{"compound": "amorphous SiO2 with 4.1 OH per nm²", "system": "reaction [C11H19O2]* + MoCl5 → Cl* + [C11H19O2]MoCl4* at a full inhibitor layer of 2,2,6,6-tetramethyl-3,5-heptanedione (enol) (bound by Hthd + OH* → C11H19O2* + H2O; 1.4 per nm²), less one molecule per cell,, 1.45 nm² cell, gas at 10 Pa", "method": "transition-state theory on HSE06-D3(BJ)//r²SCAN+rVV10", "remark": "not checked against measurements; from a constrained structure, not a true saddle; one patch of a glass that a learned potential made; the slab has a lower form; with estimated vibrations", "common logarithm of the forward reaction rate coefficient (per second, from the adsorbed state) at 400 °C": -19.8}